First-principles data

Calculations on Al1 K1 O4 Zn2 in I-42m, no. 121 with DFT-HSE06 yield an electron effective mass of 0.32 electron masses. With DFT-r2SCAN, we obtain for B8 Nb1 V1 in C2/m, no. 12 (under an applied pressure of 12 GPa) (remark: without LO-TO splitting) a highest zone-center phonon of 934 cm⁻¹. With DFT-PBEsol, we obtain for I3 Rb2 Tl1 in Immm, no. 71 (+0.75% (001) biaxial strain) (remark: without LO-TO splitting) a highest zone-center phonon of 84 cm⁻¹. With BLYP, we obtain for Au1 N2 P1 in I-42d, no. 122 (remark: without LO-TO splitting) a highest zone-center phonon of 975 cm⁻¹. With MACE-MPA-0 (machine-learned potential), we obtain for As1 C2 Hf4 In1 in P-6m2, no. 187 a shear modulus (Hill average) of 85.12 GPa, a Young's modulus (Hill average) of 213.9 GPa, an elastic constant C11 of 249.8 GPa, an elastic constant C12 of 93.30 GPa, an elastic constant C13 of 95.21 GPa and an elastic constant C33 of 249.6 GPa. Calculations on Sc2N in P63mc (+1.2% biaxial strain in the (11-20) plane) with DFT-PBEsol yield a density of states within about 0.2 eV of the Fermi level of 0.847 states/eV per atom, an energy relative to the unstrained cell of 3.209 meV/atom and a mean in-plane stress, positive in tension of 2.628 GPa. With PBEsol+D3(BJ), we obtain for In2 S5 Sn1 in P1, no. 1 a volume of 26.1 Å³ per atom. Calculations on Ag1 Li1 Se6 Ta2 in R3, no. 146 with DFT-r2SCAN yield a formation energy of -0.71 eV per atom. With DFT-HSE06, we obtain for V2Pt3Zn in P4/mmm (-0.75% uniaxial strain along [001]) a density of states within about 0.2 eV of the Fermi level of 0.355 states/eV per atom, an energy relative to the unstrained cell of 0.649 meV/atom and a uniaxial stress, positive in tension of -2.334 GPa. With MACE-MPA-0 (machine-learned potential), we obtain for ordered Cd0.125Zn0.875Se0.25Te0.75 in Pmm2, no. 25 (+0.8% (010) biaxial strain) an energy relative to the unstrained cell of 0.974 meV/atom and a mean in-plane stress, positive in tension of 0.667 GPa. Calculations on Ca2 Co3 Pt1 in R-3m, no. 166 with r2SCAN+SOC yield a density of states within about 0.2 eV of the Fermi level of 0.677 states/eV per atom, a largest spin moment on one atom of 1.749 μB and a largest orbital moment on one atom, in size of 0.090 μB. With DFT-PBEsol, we obtain for In1 Ni1 Sn1 in Ima2, no. 46 (remark: doubtful) a density of states within about 0.2 eV of the Fermi level of 0.490 states/eV per atom.